DFT results

C₇H₃F₂N in P2₁/m
functional: PBEsol0
calculated bandgap: 5.24 eV

CH₃N₃O₂S in P-1
functional: DSH
calculated direct band gap: 8.287 eV

Ba₄Rh₂AgAuN₂ in P4/mmm, P4/mmm order with 0% unlike pairs
functional: TM
DOS within ~0.4 eV of E_F: 0.428 states/eV per atom

Sr2FeMoSe6 in Fm-3m
functional: DFT (PBEsol)
average volume per atom: 23.7 Å3/atom